DFT results

formula & space group & case & functional & remark & static dielectric constant ε$_{0}$ & experiment \\
\hline
half-Heusler ZrNiGe & F-43m & - & SG4 & doubtful & 25 & - \\
scandium indium aluminum nitride Sc$_{2}$InAl$_{2}$N$_{5}$ & #12 & - & GGA-PBEsol & - & 39 & - \\
Ag$_{2}$Hg$_{2}$P$_{2}$Se$_{3}$S$_{5}$ & #1 & - & GGA-PBEsol & doubtful & 14 & - \\
NaLiCa$_{2}$AsP & #6 & 2 + 2 superlattice & r²SCAN+D3(BJ) & - & 10 & - \\
LaLu$_{3}$N$_{2}$Se$_{2}$F$_{2}$ & #8 & -1% biaxial strain in the (010) plane & r²SCAN & - & 15 & - \\
BeCdZn2S4 & I-42m & - & GGA-PBEsol & - & 9 & - \\
BaGaPO & #156 & - & GGA-PBEsol & - & 15 & - \\
barium magnesium zirconium selenide BaMgZrSe$_{4}$ & #125 & +0.8% biaxial strain in the (001) plane & r²SCAN & - & 8 & - \\
Zn$_{3}$CdO$_{2}$S$_{2}$ & #5 & +3% biaxial strain in the (001) plane, other dimensions held & GGA-PBEsol & doubtful & 13 & - \\
SrPb$_{4}$Se$_{2}$S$_{3}$ & #71 & - & GGA-PBEsol & doubtful & 95 & - \\
In$_{2}$AlGaP$_{3}$As & #8 & -1% biaxial strain in the (010) plane & GGA-PBEsol & doubtful & 13 & - \\
LaNiBi intermetallic & #216 & - & GGA-PBEsol & doubtful & 26 & - \\
bismuth zirconium oxide Bi$_{2}$ZrO$_{5}$ & #36 & - & GGA-PBEsol & - & 28 & - \\
2H-ScCuO$_{2}$ & - & +2% uniaxial strain along [0001], other dimensions held & r²SCAN & - & 13 & - \\
Be$_{3}$ZnS$_{2}$Se$_{2}$ & #160 & -4.5% biaxial strain in the (0001) plane & r²SCAN & - & 8 & - \\
Sr$_{2}$AlO$_{3}$H & #107 & +1.5% biaxial strain in the (110) plane & GGA-PBEsol & - & 13 & - \\
wolframite-type InVO4 & P2/c & +0.75% biaxial strain in the (100) plane & r²SCAN & - & 30 & - \\
In$_{2}$SiGeO$_{6}$ & #157 & - & DFT-LDA & - & 9 & - \\
La$_{3}$Tl$_{3}$Se$_{2}$STe$_{3}$ & #8 & - & GGA-PBEsol & - & 20 & - \\
lead titanium oxide Pb$_{2}$Ti$_{3}$O$_{8}$ & #12 & +1% biaxial strain in the (010) plane & GGA-PBEsol & - & 67 & - \\
SrB$_{2}$PtO$_{6}$ & #148 & - & r²SCAN & - & 8 & - \\
beryllium sulfide BeS$_{2}$ & #205 & - & r²SCAN & - & 22 & - \\
cesium sodium lithium fluoride CsNaLiF$_{3}$ & #107 & - & r²SCAN+D3(BJ)-ATM & - & 17 & - \\
CuAl$_{3}$P$_{2}$Se$_{2}$ & #115 & -1% biaxial strain in the (001) plane & GGA-PBEsol & doubtful & 10 & - \\
CaBa$_{4}$Se$_{3}$S$_{2}$ & #8 & on the lattice of CaPb4Se3S2 & r²SCAN & - & 12 & - \\
Al$_{2}$CO (aluminum monoxycarbide) & #115 & - & GGA-PBEsol & doubtful & 12 & - \\
MoO3 & P63 & +2.4% biaxial strain in the (10-10) plane, other dimensions held & GGA-PBEsol & - & 15 & unstrained MoO3 (Pnma): static permittivity = 35 (298 K) \\
baddeleyite-type NbNO & P21/c & +1% biaxial strain in the (010) plane & GGA-PBEsol & - & 31 & - \\
3R-silver aluminate & - & - & GGA-PBEsol & - & 11 & - \\
cadmium zinc telluride Cd$_{3}$ZnTe$_{4}$ & #25 & - & GGA-PBEsol & doubtful & 12 & - \\
strontium bismuth tin oxide SrBi$_{2}$SnO$_{6}$ & #146 & at 4 GPa & GGA-PBEsol & - & 31 & - \\
Ba$_{4}$SeTe$_{3}$ & #47 & -1.6% biaxial strain in the (001) plane & r²SCAN & - & 12 & - \\